{"compound": "3R-molybdenum(IV) sulfide", "space_group": "R3m", "system": "uniaxial [1-100] strain of +2%", "method": "DFT (LDA)", "lowest optical phonon at the zone centre (negative if imaginary) [cm⁻¹]": 291.2}
{"compound": "rhombohedral Al₂PAs", "space_group": "R3m", "system": "(0001)-plane biaxial strain: +2.25%", "method": "DFT (LDA)", "energy relative to the unstrained cell [meV/atom]": 11.46, "mean in-plane stress, positive in tension [GPa]": 3.692}